| Crystal | Space group | System | experiment | Theory | Remark | Result |
|---|---|---|---|---|---|---|
| K3TaSeTe3 | R3m | Sb substituting for Te, 1 in 12 | - | PBEsol | - | computed widest band gap in the vicinity of the Fermi level 0.886 eV; computed E_LUMO − E_HOMO 0.086 eV |
| alpha-NiMoO4 | C2/m | Li substituting for Mo (site 1 of 2), 1 in 4 | undoped NiMoO4 (C2/m): optical gap = 2.81 eV (powder, UV-Vis diffuse reflectance) | HSE06 | doubtful: the cells may be in different spin or electronic states, so their differences needn't come from the stated change | computed widest band gap in the vicinity of the Fermi level 2.246 eV; computed E_LUMO − E_HOMO 2.246 eV; total spin magnetic moment of the cell 5 μB |